First-principles data

Q: What does PBE+D3 give for zinc-blende ZnSe (space group F4̄3m) (-1.6% biaxial strain in the (001) plane)?
A: The theoretical Eg^dir is 1.305 eV.
As measured, unstrained ZnSe (cubic, F-43m) has a band gap of 2.6 eV.